DFT results

[r2SCAN] TaMoS3 (tantalum molybdenum sulfide) (P2_1/m, #11): energy of formation = -0.97 eV/atom
[r2SCAN] ordered WGe1.5Si0.5 (P-4m2, #115), (001)-oriented surface: surface energy = 1.78 J/m2